DFT results

Formula & Symmetry & Functional & Lowest optical phonon frequency at Γ (imaginary shown as negative) [cm-1] \\
\hline
intermetallic Ni$_2$PdSn$_4$ & R$\bar{3}$m & PET-OMat-S (machine-learned potential) & 76.56 \\
HfPtO$_4$ (hafnium platinum oxide) & C2/m & SevenNet-0+D3(BJ) (machine-learned potential) & 67.25 \\